Simulation summary

According to r²SCAN, AlIr<sub>3</sub>Fe<sub>2</sub> (space group P-3m1, No. 164) has a calculated energy gap of 0.0 eV.
At the HSE level, BaSn2Cl6 (space group C2/m) shows a calculated energy gap of 3.9 eV.
At the HSE level, PaTlSe<sub>3</sub> (space group Pm-3m, No. 221) shows a calculated energy gap of 1.6 eV.
According to r²SCAN, GdOsIr (space group Imma) has a calculated energy gap of 0.0 eV.